Simulation summary

Formula & Case & Theory & Remark & Result \\
\hline
InGaZnO$_4$ glass & reaction Ga-O + NH3 → Ga-NH2 + H-O of one molecule with one Ga-O bond, at a 1.84 Å scissile bond chosen as representative, where the attacked gallium has 4 O ligands and the leaving oxygen binds 2 Ga and 1 Zn at 115° and 122° to the bond & r2SCAN+rVV10 & barely checked against measurements; a learned potential made the glass; other bonds change too; probably about 0.2 eV too low, to judge by coupled cluster on molecules; the search is unsure in glasses with a metal; includes the molecule's move from another atom, where it may react more easily; the attacked bond doesn't fully break & activation barrier (from the molecule's lowest state beside the bond) 0.95 eV \\
NiCl2(10-14) & ligand transfer Cl* + Hdmae → dmae* + HCl (dmae = 2-dimethylaminoethoxide), which hands dmae to a top Ni atom (originally bonded to 5 Cl), 1.44 nm² cell & ωB97M-V//r2SCAN+rVV10 & r2SCAN+rVV10 missed its lab check on barriers; a higher saddle may lie on the way; a lower path may exist; the barrier may be largely the molecule's release from another site & activation barrier (from the adsorbed state) 1.87 eV; transition-state energy (relative to the separated reactants) 0.22 eV; reverse barrier (from the adsorbed products) 1.01 eV \\